Computed values

bare (100)-oriented silicon surface with asymmetric dimers in a primitive (2×2) pattern, surface Si atom (bonded to 3 Si, and to Si of the adsorbate; 0.4 Å below the adsorbate-free surface's top heavy atom) beside reacted SiH2(NEt2)2 (split into C4H12NSi (on Si) and C4H10N (on Si)), coverage 0.42 per nm² | PBEsol ΔSCF on r2SCAN+rVV10 geometries (remark: its lab check passed, but had no case like this; other products may be lower) | core-level Si 2p3/2 binding energy (from the vacuum level of the adsorbate-free surface, calibrated to one measured line) 104.46 eV | core-level Si 2p3/2 binding-energy shift (relative to the substrate's own line) 0.12 eV
α-cristobalite SiO2(101) surface with 4.9 Cl atoms per nm², surface Si atom (bonded to 3 O, and to O of the adsorbate; 2.4 Å below the adsorbate-free surface's top heavy atom) beside reacted O3 (turned into ClO3 (with Cl from the slab, on Si)), coverage 0.61 per nm² | r2SCAN ΔSCF on r2SCAN+rVV10 geometries (remark: its lab check passed, but had no case like this; other products may be lower) | core-level Si 2p3/2 binding energy (from the vacuum level of the adsorbate-free surface, calibrated to one measured line) 108.97 eV | core-level Si 2p3/2 binding-energy shift (relative to the substrate's own line) -0.07 eV | initial-state part of the Si 2p3/2 shift (relative to the substrate's own line) -0.02 eV | final-state (screening) part of the Si 2p3/2 shift (relative to the substrate's own line) -0.05 eV
hydroxylated (001) face of anatase-phase TiO2 bearing 4.7 terminal OH groups per square nanometer, Si atom (bonded to N and 3 C) of intact adsorbed trimethyl(pyrrolidino)silane, coverage 0.78 per nm² | HSE06 ΔSCF on r2SCAN+rVV10 geometries (remark: its lab check passed, but had no case like this; the real surface's full reconstruction is left out; at best metastable, as a reacted form is lower) | core-level Si 2p3/2 binding energy (from the vacuum level of the adsorbate-free surface, calibrated to one measured line) 105.95 eV
bare (0001) face of beta-Si3N4, surface Si atom (bonded to 3 N, and to C of the adsorbate; 0.2 Å below the adsorbate-free surface's top heavy atom) beside intact adsorbed Ru(EtCp)2, coverage 0.67 per nm² | PBEsol ΔSCF on r2SCAN+rVV10 geometries (remark: its lab check passed, but had no case like this; the surface is metastable, as it has a lower form; partly dissociated, with a bond stretched by over 18%) | core-level Si 2p3/2 binding energy (from the vacuum level of the adsorbate-free surface, calibrated to one measured line) 106.03 eV | core-level Si 2p3/2 binding-energy shift (relative to the substrate's own line) -0.70 eV